We ran DFT-PBEsol on orthorhombic Ag2CuSn [No. 25] and found that its volume per atom is 17 Å³/atom.